With DD-PBE0 on HSE06 geometries, we obtain for a carbon–silicon divacancy (V_C–V_Si) in 3C-SiC (3C polytype, charge -1, spin 1/2, about Cs symmetry, nucleus: C with 4 Si at 1.88 to 1.91 Å, 2.94 Å from the atom with the most spin) a ¹³C Fermi contact term a of 14.3 MHz, a dipolar part of the ¹³C hyperfine interaction, (A∥ − A_iso)/2 of 3.34 MHz and a local spin population from Voronoi analysis of 0.031 electrons.